compound; case; functional; remark; result
elementary step Co(CO)2* → Co(CO)* + CO* on CoAl(110) (Al/Co termination) precovered with 6.6 CO per nm²; supercell area of 0.91 nm²; RPBE//rev-vdW-DF2; -; "reverse activation energy relative to the separately adsorbed products 0.74 eV; transition-state energy relative to that on the clean surface, both referenced to the gas phase 1.56 eV"
dissociation SiH3Cl* → SiH2Cl* + H* on the mixed Ru/Si-terminated RuSi(110) surface (CsCl structure) precovered with 6.2 CO per nm²; supercell area of 0.97 nm²; optB88-vdW//rev-vdW-DF2; the same calculation in rev-vdW-DF2 missed its lab check on clean surfaces' barriers; "reverse activation energy relative to the separately adsorbed products 0.95 eV; transition-state level on the energy profile, with the gas-phase reactant as zero -0.26 eV; transition-state energy relative to that on the clean surface, both referenced to the gas phase 0.91 eV"
the reaction Mo(CH3C(O)CC(CH3)O)(acac)* → Mo(acac)* + CH3C(O)CC(CH3)O* on Mo(110) precovered with 11.4 O per nm²; 1.75 nm² cell, acac: acetylacetonate; RPBE//rev-vdW-DF2; "the layer has a lower arrangement that the search missed; the layer rearranges into a higher form than its reference, and a lower one may exist; the barrier may be too low, as DFT didn't follow the whole path"; reverse activation energy relative to the separately adsorbed products 3.40 eV
SiH4* → SiH3* + H* step on Co/Si-terminated CoSi(100) carrying 0.6 preadsorbed 1,4-diisopropyl-1,4-diazabutadiene (iPr-dad) ligands per nm²; 1.56 nm² cell, iPr-dad: 1,4-diisopropyl-1,4-diazabutadiene; RPBE//rev-vdW-DF2; "the saddle has no imaginary mode on a rigid slab; the saddle is mainly another motion than the bond's breaking"; "reverse activation energy relative to the separately adsorbed products 0.44 eV; transition-state level on the energy profile, with the gas-phase reactant as zero -0.41 eV"